Calculated properties

compound	system	functional	remark	log10 k (s⁻¹) for barrier crossing starting from an intermediate, 800 °C	log10 k (s⁻¹) for barrier crossing starting from an intermediate, 1000 °C
2×1-reconstructed clean Si(001)	reaction B2H6(g) → BH3* + BH3* (dissociative adsorption; the two halves go to opposite ends of two neighbouring dimers) at whichever two nearby dimer atoms give the lowest path (bare Si and bare Si), periodic surface cell, 2.36 nm²	transition-state theory on rev-vdW-DF2//r2SCAN+rVV10	r2SCAN+rVV10 missed its lab check on barriers	10.1	10.7